We ran r2SCAN+rVV10 on Ir2AsO5 (P-1, #2) and found that its atomic volume is 12.1 Å3/atom.

We ran diffusion Monte Carlo on cohesion (with LDA's fixed nodes, against r2SCAN) on Be13C5N2 (P4/mmm, #123) and found that its DMC correction to E_coh is -0.30 eV/atom.

We ran r2SCAN on TaW2N5 (Pca2_1, #29) and found that its heat of formation is -0.73 eV/atom.

When Nb2CoPd5 (P-4m2, #115) is calculated with r2SCAN, the largest atom-resolved magnetic moment is 1.62 μB, the saturation magnetization is 0.00 T, the magnitude of the spin polarisation of the Fermi-level density of states is 0.00 % and the energy of the lowest non-ferromagnetic order relative to the ferromagnetic state is -15 meV per magnetic atom.

When ErFe4B (P6/mmm, #191) is calculated with r2SCAN, the heat of formation is -0.20 eV/atom.

We ran r2SCAN+U on CaFe12O19 (P63/mmc) and found that its computed bandgap is 1.73 eV.

When PrEuTiO4 (P-1, #2) is calculated with r2SCAN+U, the atomic volume is 13.8 Å3/atom.

We ran r2SCAN+rVV10 on LaYSiS5 (P2_1/c, #14) and found that its mass per unit volume is 3.94 g/cm^3, its energy relative to competing phases is -14 meV/atom and its atomization energy per atom is 5.48 eV/atom.

When Cs2S2 (Immm, #71) is calculated with AFQMC on cohesion (against r2SCAN+rVV10), the auxiliary-field quantum Monte Carlo correction to the cohesive energy is -0.04 eV/atom.

We ran r2SCAN on TiVN2 (P4/mmm) and found that its incompressibility is 283 GPa.

We ran r2SCAN on TaOs2 (I4_1/amd, #141) and found that its net magnetization is 0.00 μB per atom.

When BaCoGaN2 (C2/c, #15) is calculated with r2SCAN, the computed bandgap is 0.38 eV.

We ran G₀W₀@r2SCAN on SbI2Cl (P-1, #2) (start: r²SCAN, carriers: both) and found that its m_h* (G0W0, heaviest direction) is 8.03 mₑ, its assured hole DOS mass m_dh from single-shot GW is 2.56 mₑ, its G₀W₀ valence-band complexity factor is 3.1 and its assured N_v*K* for holes from single-shot GW is 2.7.

When SrMo2SnAs6 (P-1) is calculated with r2SCAN, the heat of formation is -0.40 eV/atom.

When Sc2RhO5 (Cc) is calculated with r2SCAN, the atomic volume is 11.4 Å3/atom.

When Sc2Mn3Si (P6_3/mmc, #194) (double counting: fixed, bands: r2scan, kelvin: 300) is calculated with r2SCAN+DMFT at 300 K with a fixed double counting, the DMFT magnetic-ion character of the band-edge states (lesser of the two edge values, 0 if there is no gap or a broad band defines it) is 0.00 %.